DFT results

Calculations on the band of the O-H stretch of weakly hydrogen-bonded OH bonded to Si (the higher in wavenumber of 2 such; one mode per cell) at the reacting site before the step O-Hf(C5H5)2Cl* + H2O → O-Hf(C5H5)2(OH)* + HCl (earlier: HfCp2Cl2 binds at O-H and loses Cl as HCl) on hydroxylated α-cristobalite SiO₂(101) (single silanols, 4.9 OH/nm²) (1.6 nm² per periodic cell) with rev-vdW-DF2 (remark: not checked against measurements) yield an infrared intensity (per cell, field normal to the surface) of 5.8 km/mol.